DFT results

I4/mmm La2BiO2(103) on Pm-3m Pd3Sn(110) | r2SCAN+rVV10 | work of separation 1.77 J/m^2 | closest atomic contact across the interface 2.20 Å | contact potential difference Φ(La2BiO2) − Φ(Pd3Sn) -0.89 eV
hexagonal WS2(0001)/tetragonal SnO2(101) | r2SCAN+rVV10 | work of separation 0.45 J/m^2 | closest atomic contact across the interface 2.90 Å | interfacial dipole energy -0.64 eV
cubic GaP(110)/tetragonal ZnGeP2(110) | r2SCAN+rVV10 | work of separation 2.06 J/m^2 | minimum atom–atom separation across the interface 2.32 Å | dipole at the interface -0.07 eV
tetragonal Nb4O5(100)/cubic Th3Sb4(110) | r2SCAN+rVV10 (remark: this method failed a lab check: work of separation) | work of separation 2.68 J/m^2
Pmn21 AgCd2GaS4(100) on P21/c PrCuS2(001) | r2SCAN+rVV10 | work of separation 1.03 J/m^2 | closest atomic contact across the interface 2.29 Å | interfacial dipole energy 0.24 eV
rhombohedral RbLuS2(10-14)/monoclinic As2Se3(010) | r2SCAN+rVV10 | work of separation 0.38 J/m^2 | closest atomic contact across the interface 3.23 Å | interfacial dipole energy -0.54 eV
orthorhombic Ba2ZnBi2(110)/orthorhombic MgB7(011) | r2SCAN+rVV10 | work of separation 1.37 J/m^2 | closest atomic contact across the interface 2.47 Å | interfacial dipole energy -2.67 eV
hexagonal MnAs(10-10)/tetragonal TiAlN2(001) [rock salt (100)] | r2SCAN+rVV10 | work of separation 1.52 J/m^2 | closest atomic contact across the interface 2.53 Å | contact potential difference Φ(MnAs) − Φ(TiAlN2) 3.18 eV